According to GFN1-xTB (tight binding), InB3N4 (P-43m) has an elastic tensor component C44 of 142.6 GPa, an isotropic Poisson ratio (VRH) of 0.287, an empirically predicted hardness H_V of 18.67 GPa, a longitudinal sound speed in the polycrystalline material of 8.971 km s⁻¹, a polycrystalline transverse sound velocity of 4.902 km s⁻¹ and a θ_D^el of 807.1 K.